First-principles data

compound, symmetry, system, functional, remark, E_form [eV]
trigonal TiPt2S2Se4, P3m1, "neutral selenium antisite on the platinum site (SePt) (next to 3 S and 3 Se), 36-atom cell, from the pure elements", PET-MAD-S 1.6 (machine-learned potential), doubtful: it includes the strain energy of another functional's geometry, 2.5
ScInGaAlN4, P2/m, "neutral Sc-on-In antisite, 32-atom cell, from the pure elements", DFT-PBEsol, -, -4.6
trigonal Ga5AlAs6, P3m1, "neutral gallium antisite on the arsenic site (GaAs) (site 2 of 6), 36-atom cell, from the pure elements", SevenNet-0 (machine-learned potential), -, 1.4
SnGeSi2O8, C2/m, "neutral Si vacancy, 36-atom cell, from the pure elements", WC, doubtful: it includes the strain energy of another functional's geometry, 13.4